crystal, space group, system, measured, functional, remark, formation energy per atom [eV per atom]
Bi2InSb3Se9, -, nanosheet, -, PET-MAD-S 1.6 (machine-learned potential), -, -0.37
ZnSc2PbO6, P-6m2, -, -, DFT (LDA), doubtful: it includes the strain energy of another functional's geometry, -2.45
TiWCo2, P4/mmm, -, -, DFT-PBE, doubtful: it includes the strain energy of another functional's geometry, -0.09
InGaTe2, "I4cm, tetragonal", -, -, PET-MAD-S 1.6 (machine-learned potential), doubtful: it includes the strain energy of another functional's geometry, -0.37
Zr6CoGa2, "P-62m, hexagonal", -, -, revPBE, doubtful: it includes the strain energy of another functional's geometry, -0.40
TaPt2Te6, "C2/m, monoclinic", -, -, DFT (LDA), doubtful: it includes the strain energy of another functional's geometry, -0.28
Ta3Hf2N5, "Amm2, orthorhombic", -, -, DFT-PBEsol, -, -1.42
TiMo2B6, R-3m, -, -, DFT-PBE, -, -0.58
AlBNP, "P-6m2, hexagonal", -, -, DFT (LDA), -, -0.57
SnGe2SiO8, "Immm, orthorhombic", -, -, PBE+D3, doubtful: it includes the strain energy of another functional's geometry, -1.75
Ru5Ni, "P-3m1, trigonal", -, -, DFT-PBEsol, -, 0.05
NbS2, "I41/amd, tetragonal", -, NbS2 (phase not stated): formation enthalpy -356 kJ/mol (298.15 K), DFT-PBEsol, -, -0.95
CuScCl4, "P2/m, monoclinic", -, -, PET-OMAD-S+D3(BJ) (machine-learned potential), -, -1.58
CuCoSeTe, -, nanosheet, -, DFT-PBE, doubtful, -0.04
CaMnO2, I41/amd, -, -, BLYP, doubtful: it includes the strain energy of another functional's geometry, -2.28
PdNi, R-3m, -, -, DFT (LDA), -, 0.09
rhombohedral In2O3, -, -, "formation enthalpy -1.9193 eV/atom (α, 298 K)", DFT (r2SCAN), doubtful: it includes the strain energy of another functional's geometry, -1.82
Au3Cu3Sn2, "P-6m2, hexagonal", -, -, DFT (r2SCAN), -, 0.05
BaSrHfPbO6, "Pmm2, orthorhombic", -, -, DFT-PBE, -, -2.46
wurtzite AlAs, -, -, AlAs (F-43m): formation enthalpy -27.8 kcal/mol (298 K), DFT-PBE, -, -0.50
BiAlSb2, P-4m2, -, -, revPBE, -, 0.07
NbSi3C4, "P3m1, trigonal", -, -, PET-MAD-S 1.6 (machine-learned potential), -, -0.15
Al3V2As3, "R32, rhombohedral", -, -, DFT-PBEsol, -, -0.06
NbIr, "Pmma, orthorhombic", -, -, TPSS, doubtful: it includes the strain energy of another functional's geometry, -0.47
ScSb3Se3Te3, "Cm, monoclinic", -, -, DFT (LDA), doubtful: it includes the strain energy of another functional's geometry, -0.43
ZnSiP2, "Ama2, orthorhombic", -, ZnSiP2 (I-42d): formation enthalpy -123.9 kJ/mol, DFT-PBE, -, -0.26
SrAl2TiO6, "I-42m, tetragonal", -, -, SevenNet-0 (machine-learned potential), -, -2.85
GaAl6PAs6, Imm2, -, -, PET-OMAD-S+D3(BJ) (machine-learned potential), -, -0.36
V11FeB8, P2/m, -, -, DFT-PBE, -, -0.70
Mg2ZrTiS6, "R3, rhombohedral", -, -, optB86b-vdW, doubtful: it includes the strain energy of another functional's geometry, -1.56
SnP, "P-3m1, trigonal", -, -, PET-OMAD-S (machine-learned potential), -, -0.02
In2GaP3, "I-4m2, tetragonal", -, -, DFT-PBE, -, -0.27